With MACE-MPA-0 (machine-learned potential), we obtain for CaYCu4 [F-43m] a lowest ω_opt(Γ) (< 0 if imaginary) of 88.85 1/cm.

With DFT-PBEsol, we obtain for TiNbGe [Pmmn] a lowest ω_opt(Γ) (< 0 if imaginary) of 102.8 1/cm, an electron-phonon mass enhancement parameter λ of 0.379 and a 300 K electron mean free path of 5.982 nm.

With DFT (LDA), we obtain for ordered SiS0.5Se1.5 [C2] a lowest ω_opt(Γ) (< 0 if imaginary) of 68.80 1/cm.

With DFT-r2SCAN, we obtain for Al3PAs2 [Imm2] (+3% (001) biaxial strain) a lowest ω_opt(Γ) (< 0 if imaginary) of 108.7 1/cm, a mean κ_lat (T = 300 K) of 49.58 W/mK and an isotopically pure lattice thermal conductivity κ_pure at 300 K, averaged over x, y and z of 49.58 W/mK.

Calculations on Ti6HfAl [P-6m2] (-0.5% (0001) biaxial strain) with DFT-HSE06 yield a lowest ω_opt(Γ) (< 0 if imaginary) of -85.26 1/cm.

Measurements on unstrained GaSb (zincblende, F-43m) find a thermal conductivity of 0.35 W/(cm K) (300 K). Calculations on gallium antimonide-I (+1.2% shear, axes [001] and [110]) with DFT-r2SCAN yield a lowest ω_opt(Γ) (< 0 if imaginary) of 221.6 1/cm, a mean κ_lat (T = 300 K) of 37.80 W/mK and an isotopically pure lattice thermal conductivity κ_pure at 300 K, averaged over x, y and z of 38.76 W/mK.

With PET-OMat-S (machine-learned potential), we obtain for Mg3HgTe4 [P-43m] (at 8 GPa) a lowest ω_opt(Γ) (< 0 if imaginary) of -32.96 1/cm.

With DFT-r2SCAN, we obtain for Ti3TaIn2 [P4/mmm] (under 10 GPa pressure) a lowest ω_opt(Γ) (< 0 if imaginary) of 107.2 1/cm.

Calculations on Sc3S4 [I4/mmm] with PET-MAD-S 1.6 (machine-learned potential) yield a lowest ω_opt(Γ) (< 0 if imaginary) of 139.0 1/cm.

With DFT-HSE06, we obtain for TiMnAu4 [C2/m] a lowest ω_opt(Γ) (< 0 if imaginary) of 65.84 1/cm.

With HSE12s, we obtain for Nb2Pd [Fmmm] (+1% (100) biaxial strain) a lowest ω_opt(Γ) (< 0 if imaginary) of 71.97 1/cm.

Calculations on LaRhSn3 [I4mm] with DFT-PBEsol yield a lowest ω_opt(Γ) (< 0 if imaginary) of 69.98 1/cm, a phonon contribution to the basal-plane electrical resistivity at 300 K of 30.45 micro-ohm cm, a c-axis electron-phonon resistivity at 300 K of 28.65 micro-ohm cm, an electron-phonon mass enhancement parameter λ of 0.298 and a 300 K electron mean free path of 8.533 nm.